TM predicts that tetragonal MgHfYAg (No. 99) has an optical reflectivity at a wavelength of 589 nm of 59.47 %, a n(589 nm) of 2.654, an absorption index k at 589 nm of 3.583, a n(193 nm) of 1.078 and an absorption index k at 193 nm of 1.685.
G0W0+BSE gives tetragonal SrPbSn2O6 (No. 121) a n(589 nm) with excitonic effects of 2.188.